Computed values

crystal  space group  functional  resistivity–mean free path product along the worst axis [×10⁻¹⁶ Ω m²]
CoPTe  Pmn21  r2SCAN  118
Rh2Se3  P-31c, trigonal  r2SCAN  76.6